Computed values

| Compound | Symmetry | Theory | Frequency of the lowest Γ-point optical mode (negative values denote imaginary frequencies) [cm^-1] |
|---|---|---|---|
| Hf$_{2}$MoGe$_{2}$ | P4/mbm, No. 127 | PET-OMat-S (machine-learned potential) | 66.45 |